DFT results

| Compound | Symmetry | Case | Method | Remark | Result |
|---|---|---|---|---|---|
| perovskite SrTiO3 with 1 Zn for Ti and 2 La for Sr in 8 formula units | - | lowest arrangement found, stress-free, space group P1, pseudocubic axes a ≤ b ≤ c, single domain at 0 K and fixed strain | r²SCAN+rVV10 with PBEsol's Born charges and ε∞ | this method missed its lab check; seems to include a switch that may be irreversible; the cell is polar, so this may be a frozen ferroelectric's response; omits the quantum motion that keeps real SrTiO3 non-polar | differential permittivity along b averaged over fields from −1 to +1 MV/cm 179; field-induced polarization at 1 MV/cm along the b axis, for the stiffer field polarity 10.28 μC/cm2; volumetric capacitive energy density at 1 MV cm⁻¹ along b, for the field sign giving the smaller induced polarization 4.48 J/cm³; P_ind along b at 1 MV/cm (softer field polarity) 21.20 μC/cm2; volumetric capacitive energy density at 1 MV cm⁻¹ along b, for the field sign giving the larger induced polarization 7.16 J/cm³ |
| free-standing rutile (P42/mnm) SnO2(110) slab with 4 cation layers | - | uncapped, lattice free to relax in plane, pre-relaxation areas | one-shot HSE06 on r²SCAN+rVV10 orbitals and geometries | not checked against measurements; a one-shot gap may be too wide; the k-mesh can miss a band edge | depth of the bulk conduction band minimum below the mean vacuum level of the two faces 6.40 eV |
| gaseous IrH(PF3)3⁺ | - | doublet, cation of: hydridotris(trifluorophosphine)iridium | ωB97X-D3(BJ) | - | zero point energy (ZPE) 1.140 eV |
| V_O with added N near the a-SiO2/a-InGaZnO4 interface (model 2) | - | 0.5 Å into the a-SiO2 from interface 2 | HSE06 | one site in one model | net spin magnetic moment in charge state +2 1 Bohr magnetons; nearest-neighbour distance of the N atom (N–O), q = +2 1.345 Å; partial charge of the nitrogen atom from intrinsic atomic orbitals, charge state +2 -0.49 e; maximum on-site spin moment from Hirshfeld partitioning, on N, charge state +2 0.58 Bohr magnetons |
| conversion of surface-bound SiCl3OC(CH3)(CHC(CH3)(O)) to surface-bound SiCl2OC(CH3)(CHC(CH3)(O)) plus one Cl adatom on the silicon-terminated (011) face of PtSi (b the shortest axis, c the longest) | - | - | RPBE//rev-vdW-DF2 | - | saddle-point energy with respect to the gaseous reactant 0.07 eV |
| pre-reaction complex of the gas-phase ligand exchange Zn(CH3)2 + SiH3N(CH3)2 → Zn(N(CH3)2)(CH3) + SiH3CH3 | - | singlet spin state | PW6B95-D3(BJ)//ωB97X-D3(BJ) | not checked against measurements | ΔH_298 with respect to the isolated reactants -23.1 kJ/mol |
| gas-phase electron–GaH3(NH3) collision process yielding the GaH2(NH3)⁺ fragment ion, a neutral H atom and 2 free electrons | - | - | ωB97M-V//ωB97X-D3(BJ) | not checked against measurements | E_th (thermochemical, 0 K) 9.09 eV |
| CH2NC(CH3)NCH2* ⟶ CH2NC(CH3)NCH* + H* at the Ni-terminated (100) facet of δ-phase Ni2Si (lattice constants b < a < c) | - | - | rev-vdW-DF2 | - | length of the breaking C-H bond in the transition state 1.82 Å; ν‡ (magnitude of the imaginary frequency, fixed slab) 520 cm^-1; total net Bader charge of the adsorbed species in the TS geometry -0.98 e; ZPE(TS) − ZPE(reactant state) -0.16 eV |
| amorphous SiO2 with 4.1 OH per 100 Å² of surface | - | reaction Mo(CO)6 → Mo(CO)5* + CO at a full inhibitor layer of (dimethylamino)trimethylsilane (bound by SiMe3(NMe2) + H* → SiC3H9* + C2H7N; 2.8 per nm²), 1.45 nm² supercell | rev-vdW-DF2//r²SCAN+rVV10 | not checked against measurements; one patch of a glass that a learned potential made; the slab has a lower form | transition-state level, with the zero of energy at the separated reactants 1.81 eV; activation barrier relative to the adsorbed state 2.27 eV; transition-state destabilization by the inhibitor (positive if raised), inhibited minus uninhibited surface at their respective best sites 1.29 eV; ΔE_rxn (separated reactants → adsorbed products) 1.34 eV; energy of the separated products relative to the separated reactants 1.35 eV |
| Ru | - | W-vacancy complex, most stable configuration on the diffusion path | GGA-PBEsol | a rival form or path lies close; this method missed its lab check | Ω_rel -1.9 Å³ |
| 4H-SiC(0001), with one OH on each top Si atom | - | C atom (bonded to 3 H and C; one of 3 alike) of intact adsorbed AlEt3, coverage 1.02 per nm² | r²SCAN on r²SCAN+rVV10 geometries | an idealized termination | atoms-in-molecules (AIM) charge on C in the ground state 0.06 e; Bader atomic charge q(C) in the core-hole final state, hole charge counted -1.06 e; Bader electrons gained by the adsorbate upon core-hole creation (overestimates the charge transfer) 0.07; range of initial-state C 1s core-level shifts among like atoms (max − min) 0.15 eV |
| shorted BaTiO3 FeCAP (P4mm phase, (001) orientation) with RuO2-terminated SrRuO3(001) on both sides | - | 17 cation planes thick, ending in BaO, cubic perovskite SrRuO3 strained to fit the film, abrupt single-domain model, with Ca in place of all the outermost cations at its top interface, polarized away from the top interface, at the interface that the polarization points toward | r²SCAN+rVV10 | not checked against measurements | d(outermost film cations–first electrode plane) 1.97 Å; corrugation of the electrode plane nearest the film 0.03 Å; Bader charge summed over the near half of the electrode, per interface area -1.83 e/nm²; average net charge on the film's outermost oxygen atoms from Bader analysis -1.19 e; maximum O–cation rumpling at the film's termination (positive for O outward) -0.10 Å |
| B diffusing outward at the Si-terminated (111) surface of TiSi2 in the C54 structure | - | axes a < b < c, 1.5 B atoms/nm², from its most stable site up to 2.15 Å deep to that on the surface | BEEF-vdW + harmonic transition-state theory on rescaled rev-vdW-DF2 geometries and vibrations | not checked against measurements; the clean surface is partly reconstructed | log₁₀(k/s⁻¹) at 200 °C 4.5; log₁₀(k/s⁻¹) at 300 °C 6.0; log₁₀(k/s⁻¹) at 400 °C 7.0 |
| Si(001)-(2×1):H surface, apart from the reacting sites | - | reaction PH3(g) → PH2* + H* (dissociative adsorption; PH2 goes to the Si atom and H to the Ge atom) at the two atoms of one dimer (bare Si and bare Ge), 2.36 nm² surface cell | r²SCAN+rVV10 | not checked against measurements | E_ads before reaction (negative = bound) -1.18 eV; E_rxn (product vs. separated reactants) -2.12 eV |
| gas-phase dissociation ZnEt(SMe)⁺ → Zn(SMe) + C2H5⁺ | - | - | ωB97M-V//ωB97X-D3(BJ) | not checked against measurements | energy change on dissociation at 0 K 2.37 eV |
| PtAl | P213 | free-standing 2.93 nm thick (100) film, 24 atomic layers, both faces Al/Pt-terminated and cut 0.92 Å above the next Al/Pt layer | PBEsol on rescaled r²SCAN geometries | - | electronic density of states at the Fermi energy, N(E_F) 0.126 states/(eV atom) |
| CoSi2 | Fm-3m | Mn substituting for Co | r²SCAN | - | QTAIM atomic charge q(Mn) -0.26 e; local magnetic moment on Mn 1.86 Bohr magnetons; Ω_rel 4.7 Å³; closest Mn-Si contact 2.37 Å |
| H at an interstitial site in amorphous Ga-Zn oxide (Ga:Zn = 1:2 at. ratio) | - | simulation cell of 156 atoms, sample ID 1 | HSE06 (relaxed in HSE06) | a learned potential made the glass; the activation energy is too high, to judge by measurements | percolation threshold energy for long-range hopping above the most stable site, charge state +1 1.24 eV |
| interstitial H in amorphous In-Ga oxide (In:Ga = 2:1) | - | charge +1, as a hydroxyl whose O is bonded to In at 2.23 Å, In at 2.26 Å, with the next O 2.2 Å from H | r²SCAN | a learned potential made the glass; this method's wavenumbers just missed their lab check | ν_O-H (harmonic) 3651 cm^-1; O–H bond length 0.971 Å; net charge on H by Bader partitioning 0.57 e |
| amorphous InGaZnO4 | - | In atom (bonded to 6 O; 3.19 Å from the defect) at an O vacancy (charge 0; the missing O was bonded to 1 In and 3 Zn; nearest metals In at 1.6 Å, Zn at 1.8 Å, Zn at 2.2 Å, Zn at 2.6 Å and In at 3.2 Å) | LAK on r²SCAN geometries | such values missed their lab check, which had only other elements; a learned potential made the glass | ¹¹⁵In nuclear quadrupole coupling constant (C_Q) -197 MHz |
| 1T-HfS2 | P-3m1 | C substituting for S | r²SCAN+rVV10 with HSE06 band edges | such peaks were too low in GaN | peak photon energy emitted if electron capture by the +1 charge state is radiative 0.58 eV |
| step MoOCl4* + H* → MoOCl3* + HCl* on the Si-terminated (112) facet of the tetragonal phase of MoSi2 | - | - | rev-vdW-DF2 | this method missed its lab check; the surface itself rearranges; further bonds break past the saddle | barrier height from the separately adsorbed reactants 2.03 eV |
| Si | - | substitutional Sn dopant next to a substitutional Au dopant, charge -1, atom: Au with 3 Si at 2.36 Å and 1 Sn at 2.64 Å, part of the defect | r²SCAN ΔSCF | such values missed their lab check, which had only other elements; the reference defect: the ground state's spin is unsure; one k-point can split like atoms by about 0.3 eV; the frozen core may make Au's shifts too large | initial-state contribution to the Au 4f core-level shift relative to substitutional Au on the Si site in charge state -1 -0.22 eV |
| gaseous HfCp(OMe)2⁺ | - | singlet, cation of: (cyclopentadienyl)dimethoxohafnium | ωB97X-D3(BJ) | - | shortest Hf–C bond length (central atom to ligand) 2.454 Å; maximum centre-to-ligand Hf–C distance 2.482 Å; central atom–ligand distance d(Hf–O) 1.886 Å; angle at Hf between the Cp ring center and O 123 degrees; O–Hf–O angle 113 degrees |
| gas-phase reaction Ni(EtCp)2 + H2 → Ni(EtCp)H + EtCpH | - | - | r²SCAN-D4//PBE0-D3(BJ) | not checked against measurements; the saddle lies below the separated products; oxidative addition wasn't searched | ΔH^‡ at 298 K for one step, referenced to isolated reactants 134.2 kJ/mol |
| dissociation of adsorbed CH2CH into adsorbed C2H2 and H on Mo(110) | - | - | r²SCAN+rVV10//rev-vdW-DF2 | the same calculation in rev-vdW-DF2 missed its lab check; the saddle is mainly another motion than the bond's breaking | activation energy from the adsorbed reactant 0.03 eV |
| the gas-phase dissociative electron attachment e⁻ + n-C5H12 → nPr + C2H5⁻ | - | parent molecule: pentane | r²SCAN-D4//ωB97X-D3(BJ) | not checked against measurements | E_th (thermochemical, 0 K) 3.74 eV |
| a bilayer of α-In2Se3 (fourfold side down) midway between AbBcA BcCaB and AbBcA CaAbC stacking | - | sites lettered from the bottom, anions in capitals | r²SCAN+rVV10 | not checked against measurements; rough, as the gap is nearly or fully closed; a layer's own planes slip at some shifts, so it may keep its form only by symmetry | energy relative to AbBcA BcCaB stacking 21.91 meV per unit cell; interlayer distance between facing atomic planes 3.244 Å; potential step (top vacuum minus bottom vacuum) -2494.0 mV |
| A-type La2O3 | - | La vacancy defect, charge 0, spin 1/2, about C1 symmetry, nucleus: La with 7 O at 2.28 to 2.81 Å, 4.03 Å from the atom with the most spin | DD-PBE0 on HSE06 geometries | a lower, rearranged state exists; the state is in doubt; the isotropic part lacks core polarization | isotropic hyperfine constant a_iso of ¹³⁹La -3.46 MHz; anisotropic ¹³⁹La hyperfine coupling constant b (A∥ = a + 2b) 0.55 MHz |
| wurtzite GaN | P63mc | Si on N's site, charge 0, spin 1/2, about C1 symmetry, nucleus: Si with 4 Ga at 2.22 to 2.31 Å, part of the defect and with the most spin | DD-PBE0 on HSE06 geometries | - | net spin within the atom's Voronoi cell 0.397 electrons |
| amorphous Si3N4 with 4.3 NH2 and 4.3 NH per nm² | - | reaction RuO4 → RuO4* (in which the surface's Si-N bond parts) at a full inhibitor layer of CF3COOH (bound by CF3COOH + NH2* → C2O2F3* + NH3; 3.4 per nm²), less one molecule per cell,, 1.16 nm² cell | HSE06-D3(BJ)//r²SCAN+rVV10 | not checked against measurements; a lower path may exist; a structure isn't fully relaxed; from a constrained structure, not a true saddle; its edge-sharing tetrahedra may be unusually reactive; one patch of a glass that a learned potential made; the slab has a lower form | transition-state level, with the zero of energy at the separated reactants 3.50 eV; activation barrier relative to the adsorbed state 4.10 eV; transition-state destabilization by the inhibitor (positive if raised), inhibited minus uninhibited surface at their respective best sites 2.95 eV |
| amorphous In-Ga-Zn oxide (In:Ga:Zn = 3:1:2) | - | O atom (bonded to 2 In and 2 Zn; 2.55 Å from the defect) at an O vacancy holding one H (charge -1; as H on metal; the missing O was bonded to 3 In and 1 Zn; nearest metals Zn at 1.7 Å, In at 2.1 Å, In at 2.4 Å, In at 2.5 Å and In at 3.5 Å) | HSE06 on r²SCAN geometries | such values missed their lab check; a learned potential made the glass; it may ionize in a larger cell; metals trap two of the electrons, and in HSE06 such forms are almost never as stable as charge +1 | NQCC C_Q for ¹⁷O 3.69 MHz |